Crystal, Symmetry, Method, Result
monoclinic Al3GaZr3, "C2/m, no. 12", r²SCAN, Zr 4d electron count per atom (filled states) 3.1; normalized first moment of the occupied Zr 4d projected density of states about E_F -1.49 eV; Ga 4s electron count per atom (filled states) 1.0; normalized first moment of the occupied Ga 4s projected density of states about E_F -7.27 eV; Ga 4p electron count per atom (filled states) 2.4; normalized first moment of the occupied Ga 4p projected density of states about E_F -3.19 eV
β-technetium(III) chloride, -, r2SCAN+rVV10, effective mass of holes in the b direction 4.6 m_e; hole effective mass along [100] 9.2 m_e